Calculated properties

Task: estimate the MACE-MPA-0 (machine-learned potential) result for ordered Pd5Zn0.5Hg0.5 (space group C2/m, monoclinic).
Answer: incompressibility 143 GPa

Q: What does DFT (PBEsol) give for Al (space group Fm-3m) (-3.6% uniaxial strain along [111], other dimensions held)?
A: The in-plane ρλ product is 4.879 10⁻¹⁶ Ω m² and the ρλ figure of merit for c-axis transport is 5.372 10⁻¹⁶ Ω m².

Q: What does DFT (PBEsol) give for WVSi2 (space group P4mm)?
A: The formation enthalpy is -0.41 eV per atom.

Q: What does r²SCAN+D3(BJ)-ATM give for Cs4H4Se3S (space group Cm, monoclinic) (remark: doubtful: it includes the strain energy of another functional's geometry)?
A: The formation enthalpy is -0.89 eV per atom.

Q: What does SevenNet-l3i5 (machine-learned potential) give for TiNi2Cu (space group I-4m2, tetragonal)?
A: The incompressibility is 173 GPa.

Q: What does r²SCAN+SOC give for Fe2GaV (space group Fm-3m) (-0.75% biaxial strain in the (001) plane) (remark: doubtful: the gap is so narrow that the bands may be crossed or inverted)?
A: The theoretical band gap is 0.02 eV.

Task: estimate the WC result for Sr2Pb (space group Fm-3m) (remark: without LO-TO splitting).
Answer: highest optical phonon frequency at Γ 109 cm^-1

Q: What does LDA (VWN) give for HfSeTe (space group P3m1, trigonal) (ε_biax = +1% in the (0001) plane)?
A: The DOS within ~0.2 eV of EF is 0.171 states/eV per atom and the mean magnitude of the group velocity on the Fermi surface is 3.122 10⁵ m/s.

Q: What does vdW-DF2 give for Cd2ZnSe3 (space group Cmc2_1, orthorhombic) (remark: doubtful: it includes the strain energy of another functional's geometry)?
A: The formation enthalpy is -0.59 eV per atom.

Task: estimate the OFR2 result for W3Fe (space group Fm-3m, cubic) (remark: not the ground state).
Answer: magnetization M 0.47 μB per atom

Q: What does DFT (r2SCAN) give for CoO2 (space group R-3m)?
A: The DOS within ~0.4 eV of EF is 0.660 states/eV per atom, the degree of spin polarisation around EF is -85.67 % and the maximum spin magnetic moment on a single atom is 0.694 μB.

Q: What does DFT (PBEsol) give for V5RhGa2 (space group P-4m2, tetragonal)?
A: The mean atomic volume is 13.1 Å³/atom.